First-principles data

TiCd (P4/nmm, #129) / PBE (remark: doubtful) / average band velocity magnitude at EF: 3.545 10⁵ m/s
LaIn₃ (Pm3̄m, #221) / PBE (remark: doubtful) / average band velocity magnitude at EF: 6.677 10⁵ m/s
HfAu2In (Fm-3m) / PBEsol (remark: doubtful) / average band velocity magnitude at EF: 8.109 10⁵ m/s
TaAgCo₂ (P4/mmm, #123) / PBEsol / average band velocity magnitude at EF: 4.224 10⁵ m/s / Voigt–Reuss–Hill shear modulus: 108.7 GPa / VRH-averaged elastic modulus E: 281.9 GPa / C11: 356.5 GPa / C12: 135.1 GPa / C13: 196.6 GPa
Ag (Fm3̄m, #225) / PBE+SOC / average band velocity magnitude at EF: 14.19 10⁵ m/s
In₂Cu (P3̄m1, #164) / r2SCAN (remark: doubtful) / average band velocity magnitude at EF: 11.14 10⁵ m/s
LaPb₃ (Pm3̄m, #221) / PBE (remark: doubtful) / average band velocity magnitude at EF: 5.052 10⁵ m/s
nickeline (NiAs) (P63/mmc), +2% biaxial strain in the (0001) plane, other dimensions held / r2SCAN (remark: doubtful) / average band velocity magnitude at EF: 5.500 10⁵ m/s
L12 ScGa₃ (Pm3̄m, #221) / PBEsol (remark: doubtful) / average band velocity magnitude at EF: 6.177 10⁵ m/s
D022 VAl3 (I4/mmm), at 6 GPa / PBEsol / average band velocity magnitude at EF: 2.209 10⁵ m/s
WNbMo2 (Fm-3m), on the lattice of TaNbMo2 / PBEsol / average band velocity magnitude at EF: 7.056 10⁵ m/s / direction-averaged Drude plasma frequency: 7.526 eV / (ρλ)_avg over directions: 7.277 10⁻¹⁶ Ω m²
L12 AuCu3 (Pm-3m), at 12 GPa / SCAN (remark: doubtful) / average band velocity magnitude at EF: 8.739 10⁵ m/s
alpha′-Ag₃In, at 2.5 GPa / r2SCAN+D3(BJ) / average band velocity magnitude at EF: 13.02 10⁵ m/s
ordered W₀.₇₅Mo₀.₂₅ (P4/mmm, #123) / PBE (remark: doubtful) / average band velocity magnitude at EF: 6.131 10⁵ m/s
NiAgCu2 (P4/mmm) / LDA (remark: doubtful) / average band velocity magnitude at EF: 4.775 10⁵ m/s
TiWCN (P4/mmm) / PW91 (remark: doubtful) / average band velocity magnitude at EF: 6.859 10⁵ m/s